amorphous SiO₂ surface model (OH coverage = 4.1 nm⁻²), band of the Si-O stretch of OH bonded to Si (mixed with the motion of the slab's own bonds; one mode per cell) at the reacting site after the step O-H* + (O)2Hf(C5H5)(NMe2)* → (O)3Hf(C5H5)* + HNMe2 (earlier: HfCp(NMe2)3 binds at O-H and loses NMe2 as HNMe2, then the grafted group loses NMe2 as HNMe2 to another O-H), 1.5 nm² cell | GGA-PBEsol (remark: such values missed their lab check in r2SCAN+rVV10; one small patch, and a learned potential made the glass; the product may have lower forms) | harmonic wavenumber 962 cm-1
PF₃ adsorbed on a MnP-type RhSi(011) slab (axes b < a < c), Si-terminated and precovered with 15.2 Si per nm², 1.58 nm² cell | rev-vdW-DF2 | net QTAIM charge on the adsorbate -0.08 e | change in surface work function after adsorption 0.22 eV | wavenumber of the stiffest harmonic adsorbate mode 801 cm-1
germanium-doped cubic BN (space group F-43m), 6.25% N-site substitution, 5.3×10²¹ cm⁻³, periodic array of neutral dopants, at the undoped r2SCAN lattice, site symmetry -43m, no spin-orbit coupling | HSE06 on r²SCAN geometries (remark: not checked against measurements; another form is close in energy, and other methods may prefer it; its carriers are neither clearly free nor bound; the valence band edge is ill-defined) | computed band center of the minority-spin Ge p states within the gap relative to E_VBM 2.10 eV | computed bottom of the minority-spin germanium p level in the gap above the valence band edge 1.89 eV | computed top of the minority-spin Ge p level in the gap above the valence band edge 2.35 eV | minority-spin in-gap Ge p level occupation 83 % | percentage of the minority-spin Ge p in-gap level residing on the Ge atom 36 %
2H-molybdenum(IV) sulfide (space group P6₃/mmc), C_S-N_S pair, 2H polytype, at the measured lattice, charge -1, C3v symmetry, local vibrational mode: the 4th highest of 4, mostly of atoms other than the defect's N and C, in a phonon gap | r²SCAN | mode KE fraction on one Mo at 2.02 Å from defect C (max. of 3 values) 0.21 | mode KE fraction on one Mo at 2.02 Å from defect C (2nd highest of 3 values) 0.20 | fraction of the mode's kinetic energy on a Mo atom 2.02 Å from the defect's C atom (3rd largest fraction among 3 such atoms) 0.17 | fractional contribution of the defect's carbon atom to the kinetic energy of the mode 0.03
the aqueous cleavage of the Si-C bond of Si(OH)3-CH3 (a cluster model of a low-k organosilicate) by OH⁻, 6 further explicit waters, etchant at 1 mol/L, associative path | r²SCAN-D4/SMD//B3LYP-D4 (remark: this method missed its lab check; B3LYP-D4 and ωB97M-V disagree, so the saddle may be misplaced) | Gibbs energy of activation at 25 °C taken as the largest increase from the reactants or any preceding minimum 140.9 kJ mol⁻¹ | log10 of the Eyring rate constant per bond (s⁻¹) at 25 °C and 1 M etchant -11.9
reaction H₂* → 2 H* on Ru(0001) precovered with 1.9 Me-amd per nm², 1.59 nm² cell, Me-amd: N,N'-dimethylacetamidinate | harmonic transition-state theory on rev-vdW-DF2 (remark: this method missed its lab check on clean surfaces' barriers) | lg(k_fwd/s⁻¹) at 200 °C 12.0 | lg(k_fwd/s⁻¹) at 300 °C 12.2 | lg(k_fwd/s⁻¹) at 400 °C 12.3 | log10 kb (s⁻¹ per site, unit coverages) at 300 °C 8.0 | log10 of the unblocked reaction probability per gas-surface encounter at 300 °C (no blocking by the layer) 0.0
Si₃N₄/GaN structure with polar interfaces, N atom (bonded to 4 Ga at 1.94 to 1.99 Å; 3.1 Å from the defect's centre; 6.0 Å into the GaN from the interface at the N face (000-1) of GaN) at an N vacancy (charge 0; spin moment 1 μB; 6.0 Å into the GaN from the interface at the N face (000-1) of GaN) in a stack | r²SCAN ΔSCF on HSE06 geometries (remark: atoms' shifts narrowly missed their lab check; one small model of the interface; the mean of any spin-split line) | defect-induced shift in the N 1s binding energy of the same atom -0.01 eV
2D heterojunction of monolayer ZrSe₂ and polar α-In₂Se₃-structured monolayer Al₂Se₃, 1×1 on 1×1 cells, the polar layer strained to fit, as the polar layer's dipole switches from away from ZrSe2 to toward it | optB86b-vdW (remark: not checked against measurements; rough, as the gap is nearly or fully closed) | change in electrostatic potential discontinuity (vacuum above the slab minus vacuum below it) 3.089 V | variation of the valence band offset (VBO), taken as the edge of ZrSe₂ minus that of the polar layer -1.370 eV | shift of the ZrSe₂ conduction band minimum relative to that of the polar layer -1.335 eV | change in the atom-averaged electrostatic potential difference V(ZrSe₂) − V(polar layer) 1.356 V
RuAl (ruthenium monoaluminide) (space group Pm3̄m), K diffusing by the vacancy mechanism, on Ru's site, paired with a vacancy of Ru | optB86b-vdW on r²SCAN geometries (remark: not checked against measurements; may not be converged with the cell's size) | solute–vacancy binding energy (positive = attractive) 0.63 eV
a-In–Ga–Zn–O with cation ratio In:Ga:Zn = 1:3:6, Zn atom (bonded to 4 O and 1 H; to 4 O without the defect; 2.00 Å from the defect) at interstitial H (charge -1; as H on metal; nearest metals Zn at 1.7 Å, Zn at 1.9 Å, Zn at 2.0 Å, Zn at 3.1 Å and Zn at 3.4 Å) | HSE06 on r²SCAN geometries (remark: such values missed their lab check; a learned potential made the glass; usually not the lowest form at this charge; includes a lasting rearrangement of the glass) | ⁶⁷Zn NMR quadrupolar coupling parameter C_Q -26.6 MHz
TiSi₂ (titanium disilicide) (space group Fddd), Sᵢ defect, another low site, S takes a site of Si and pushes that atom out, S next to 5 Ti and 7 Si, host Si displaced off the lattice sites, 0.06 Å from the nearest ideal Si site | r²SCAN+rVV10 on rescaled r²SCAN geometries (remark: not checked against measurements; the lowest interstitial has a host atom off its site, which may take a high barrier to reach) | ΔE without ZPE vs. the lowest-energy r2SCAN site (S next to 5 Ti and 4 Si, host Si off-lattice) 0.08 eV
adsorbate-free cubic-phase TaN(100) with structural distortion, surface Ta atom (bonded to 5 N, and to Zn and C of the adsorbate; 0.6 Å below the adsorbate-free surface's top heavy atom; one of 2 alike) beside intact adsorbed ZnEt2, coverage 0.65 per nm² | RPBE ΔSCF on r²SCAN+rVV10 geometries (remark: its lab check passed, but had no case like this; the thin slab distorts; the surface is metastable, as it has a lower form; the slab is probably too thin, so it may be 0.4 eV off) | Ta 4f7/2 BE shift from the substrate signal -0.18 eV
GaN (gallium mononitride) (space group P6₃mc), N knock-on, wurtzite structure, bonded to 4 Ga, 192-atom cell at 0 K, kicked along [0.11 0.08 -0.19 -1], 10° from pointing at a bonded neighbour, on a line that passes 0.3 Å from the Ga atom 1.9 Å ahead, one trajectory after a recoil of 32.6 eV | r²SCAN molecular dynamics | ΔE_pot at 26.51 fs (relative to the pristine crystal) 14.81 eV | ΔE_pot at 39.06 fs (relative to the pristine crystal) 21.16 eV | ΔE_pot at 59.01 fs (relative to the pristine crystal) 19.27 eV | ΔE_pot at 88.12 fs (relative to the pristine crystal) 24.90 eV | ΔE_pot at 129.72 fs (relative to the pristine crystal) 19.71 eV | ΔE_pot at 196.61 fs (relative to the pristine crystal) 17.90 eV
(110) face of bare tantalum, ordered monolayer of the phosphonic acid C6H6F9O3P (R-PO(OH)2 → RPO3H* + ½ H2, R = 1H,1H,2H,2H-perfluorohexyl), 2.61 molecules per nm², 1 per cell | rev-vdW-DF2 (remark: not checked against measurements) | energy change per molecule on reaction of the gas with the uncoated surface (negative if energy is released) -3.45 eV | area-normalised energy of reaction between the uncoated substrate and the vapour (negative when exothermic) -9.0 eV/nm² | WF of the uncoated surface 5.02 eV
gas-phase adduct of WO(NH₂)F₃ with NH₃ preceding protonolysis to WO(NH₂)₂F₂ and HF, singlet | ωB97X-D3(BJ) | ΔS with respect to the free reactants at 298 K and 1 bar -149.4 J/(mol K) | Hirshfeld fragment charge (first reactant) -0.30 e
O vacancy with added H near the Al₂O₃/Al₀.₂₅Ga₀.₇₅N(0001) interface, 0.8 Å into the amorphous Al2O3 from interface 1, the Ga face, (0001), of Al0.25Ga0.75N against Al2O3 | HISS (remark: one site in one model; the passivant doesn't stay bonded at the defect; a nearby site is lower; a lower state of another sort isn't counted; the same calculation in HSE06 missed its lab check) | thermodynamic charge transition level ε(+3/+1) referenced to the Al₀.₂₅Ga₀.₇₅N valence band maximum 1.83 eV
C (carbon) (space group Fd3̄m), Al_C-S_C pair, charge 0, spin 1/2, about Cs symmetry, nucleus: C with 4 C at 1.48 to 1.55 Å, 2.64 Å from the atom with the most spin, mean of 2 alike | DD-PBE0 on HSE06 geometries | carbon-13 contact hyperfine coupling 8.60 MHz | ¹³C anisotropic hyperfine parameter b (A∥ = a + 2b) 2.84 MHz | site spin magnetisation (Voronoi-cell integration) 0.024 electrons
atomic O adsorbed on Al/Cu-terminated η2-CuAl(001) (axes b < c < a) | optB88-vdW//rev-vdW-DF2 (remark: the same calculation in rev-vdW-DF2 missed its lab check) | ΔE_form (ref. H₂O(g) and H₂(g)) -1.52 eV
diamond-cubic germanium (space group Fd3̄m), Bᵢ defect, charge -1 | HSE06 (partly with r²SCAN force constants) + T-matrix (remark: not checked against measurements; rough, as its electronic state depends on the k-points) | ν_res, lowest resonant scattering frequency of phonons, sharp or broad, from phase shifts 1.7 THz
amorphous In-Ga mixed oxide with a molar In-to-Ga ratio of 2:1, Ga atom (bonded to 5 O; 3.48 Å from the defect) at interstitial H (charge -1; as a hydroxyl; nearest metals In at 2.8 Å, In at 2.8 Å, In at 3.0 Å, In at 3.0 Å and In at 3.2 Å) | r²SCAN (remark: such values missed their lab check; a learned potential made the glass; metals trap two of the electrons, and in HSE06 such forms are almost never as stable as charge +1; includes a lasting rearrangement of the glass) | NQCC C_Q for Ga-71 -18.0 MHz | asymmetry parameter η of the electric field gradient tensor 0.51
a Si dangling bond (backed by three Si) near the interface of SiO2 on Si0.75Ge0.25(001) strained to Si, 0.8 Å into the Si0.75Ge0.25 from interface 2, total charge +1, reaction: Si-F → bare Si + F in a nearby bond | HSE06 (remark: one path at one site in one model; the products have a lower arrangement; not checked against measurements) | final-state energy relative to the neutral passivated site and a hole at the valence-band top of Si₀.₇₅Ge₀.₂₅ 1.86 eV
3C-SiC:Se (F-43m, [Se] = 1.5×10²¹ cm⁻³, 3.12% of Si sites), periodic array of neutral dopants, at the undoped r2SCAN lattice, site symmetry -43m, no spin-orbit coupling | TASK on r²SCAN geometries (remark: the same calculation in HSE06 missed its lab check; another form is close in energy, and other methods may prefer it) | computed Eg(charged) − Eg(neutral) for the undoped host with as many extra electrons in jellium -0.087 eV | optical mass of the pristine host at the same free-electron density with compensating jellium 0.382 m_0 | bare plasma frequency ωp of the dopant-free host with equally many electrons in jellium 3.30 eV
AlN(10-10), with one F on each top Al and one H on each top N, after replacing 2.2 N per nm² by 3 F each, removal of one surface atom as AlF3(g), 0.93 nm² cell | rev-vdW-DF2//r²SCAN+rVV10 (remark: not checked against measurements; a rebuilt layer, which a real surface needn't reach; an upper bound) | minimum removal energy over the sites sampled, any ligands coming from the surface 2.33 eV
β-gallia, Ag_Ga defect, charge +1, spin 1/2, on the Ga site with 6 O at a mean 2.00 Å, about C1 symmetry, nucleus: Ga with 6 O at 1.91 to 2.13 Å, 1.95 Å from the atom with the most spin | HSE06 (remark: the isotropic part lacks core polarization) | smallest-magnitude principal value of the ⁶⁹Ga hyperfine tensor -43.0 MHz | intermediate-magnitude principal value of the ⁶⁹Ga hyperfine tensor -44.7 MHz | largest-magnitude principal value of the ⁶⁹Ga hyperfine tensor -45.3 MHz